First-principles data

| crystal | system | theory | remark | result |
|---|---|---|---|---|
| amorphous SiO₂ with 4.1×10¹⁴ OH/cm² | reaction Ru(dmbd)(CO)3 → Ru(dmbd)(CO)2* + CO (Ru(dmbd)(CO)3 = tricarbonyl(2,3-dimethylbutadiene)ruthenium) at a full inhibitor layer of butylphosphonic acid (bound by BuPO3H2 + OH* → PC4H10O3* + H2O; 3.4 per nm²), in-plane cell area 1.45 nm², pressure of the gas 10 Pa | transition-state theory on HSE06-D3(BJ)//r2SCAN+rVV10 | not checked against measurements; from a constrained structure, not a true saddle; one patch of a glass that a learned potential made; the final products' energy is unknown; the slab has a lower form; with estimated vibrations | log10 of the net turnover frequency in s⁻¹ at 150 °C, neglecting competing reactions -60.4; log10 of the net turnover frequency in s⁻¹ at 250 °C, neglecting competing reactions -49.0; log10 of the net turnover frequency in s⁻¹ at 350 °C, neglecting competing reactions -41.3 |
| amorphous Al2O3 with 7.2 OH per nm² | reaction C3H9Si* + H2 → C3H10Si + H* at a full inhibitor layer of (dimethylamino)trimethylsilane (bound by SiMe3(NMe2) + H* → SiC3H9* + C2H7N; 2.7 per nm²), 1.11 nm² cell, gas at 10 Pa | transition-state theory on r2SCAN+rVV10 | this method missed its lab check on layers' densities and losses; one patch of a glass that a learned potential made; the slab has a lower form; with estimated vibrations | log10 of the net turnover frequency in s⁻¹ at 150 °C, neglecting competing reactions -25.6; log10 of the net turnover frequency in s⁻¹ at 250 °C, neglecting competing reactions -20.2; log10 of the net turnover frequency in s⁻¹ at 350 °C, neglecting competing reactions -16.5; log10 of the net turnover frequency in s⁻¹ at 450 °C, neglecting competing reactions -13.9 |
| amorphous Si₃N₄ with 4.3 NH₂ and 4.3 NH per 100 Å² of surface | reaction N-H* + Mo(NMe2)4 → N-Mo(NMe2)3* + HNMe2 (Mo(NMe2)4 = tetrakis(dimethylamido)molybdenum) at a full inhibitor layer of acetylacetone (enol) (bound by Hacac + NH2* → C5H7O2* + NH3; 3.4 per nm²), in-plane cell area 1.16 nm², pressure of the gas 10 Pa | transition-state theory on r2SCAN+rVV10 | not checked against measurements; from a constrained structure, not a true saddle; its edge-sharing tetrahedra may be unusually reactive; its electronic state is in doubt; one patch of a glass that a learned potential made; the final products' energy is unknown; the slab has a lower form; with estimated vibrations | log10 of the net turnover frequency in s⁻¹ at 150 °C, neglecting competing reactions -77.2; log10 of the net turnover frequency in s⁻¹ at 250 °C, neglecting competing reactions -63.0; log10 of the net turnover frequency in s⁻¹ at 350 °C, neglecting competing reactions -53.3 |
| amorphous HfO₂ with 6.7×10¹⁴ OH/cm² | reaction [C4H10N]* + HfCl4 → Cl* + [C4H10N]HfCl3 at a full inhibitor layer of butylamine (bound by BuNH2 + OH* → C4H10N* + H2O; 4.2 per nm²), less one molecule per cell,, in-plane cell area 1.19 nm², pressure of the gas 10 Pa | transition-state theory on optB88-vdW//r2SCAN+rVV10 | not checked against measurements; from a constrained structure, not a true saddle; in the adsorbed product the ligand only bridges to the surface; one patch of a glass that a learned potential made; the constraint may raise the top; the products lie above the transition state; with estimated vibrations | log10 of the net turnover frequency in s⁻¹ at 150 °C, neglecting competing reactions -2.2; log10 of the net turnover frequency in s⁻¹ at 250 °C, neglecting competing reactions 1.9; log10 of the net turnover frequency in s⁻¹ at 350 °C, neglecting competing reactions 4.0 |
| Ru (0001), bare | reaction [C4H9S]* + HfCpCl3 → Cl* + [C4H9S]Hf(C5H5)Cl2 (HfCpCl3 = trichloro(cyclopentadienyl)hafnium) at a full inhibitor layer of butanethiol (bound by BuSH → C4H9S* + ½ H2; 5.7 per nm²), less one molecule per cell,, in-plane cell area 1.57 nm², pressure of the gas 10 Pa | transition-state theory on optB88-vdW//r2SCAN+rVV10 | not checked against measurements; from a constrained structure, not a true saddle; with estimated vibrations | log10 of the net turnover frequency in s⁻¹ at 150 °C, neglecting competing reactions -12.6; log10 of the net turnover frequency in s⁻¹ at 250 °C, neglecting competing reactions -10.6; log10 of the net turnover frequency in s⁻¹ at 350 °C, neglecting competing reactions -9.2 |
| W (110), bare | reaction Ta(NtBu)(NMe2)3 → C10H26N4Ta* + H* (by C-H scission; Ta(NtBu)(NMe2)3 = (tert-butylimido)tris(dimethylamido)tantalum) at a full inhibitor layer of butanethiol (bound by BuSH → C4H9* + S* + ½ H2; 2.7 per nm²), in-plane cell area 1.48 nm², pressure of the gas 10 Pa | transition-state theory on optB88-vdW//r2SCAN+rVV10 | not checked against measurements; assumes that the H is carried off; with estimated vibrations | log10 of the net turnover frequency in s⁻¹ at 150 °C, neglecting competing reactions -4.4; log10 of the net turnover frequency in s⁻¹ at 250 °C, neglecting competing reactions -4.9; log10 of the net turnover frequency in s⁻¹ at 350 °C, neglecting competing reactions -5.2 |